Computed values

crystal, theory, remark, result
"H abstraction from adsorbed BHOC(CH3)(CHC(CH3)(O)), giving BOC(CH3)(CHC(CH3)(O))* + H*, on Ru(10-15)", r2SCAN+rVV10//rev-vdW-DF2, not checked against measurements, "reaction energy relative to isolated adsorbed species, without coadsorbate interactions -0.50 eV"
gas-phase reaction SnCl2(OMe2) → SnCl2 + Me2O, r2SCAN-D4//PBE0-D3(BJ), not checked against measurements, "bond dissociation enthalpy, ΔH_298 70.3 kJ mol⁻¹"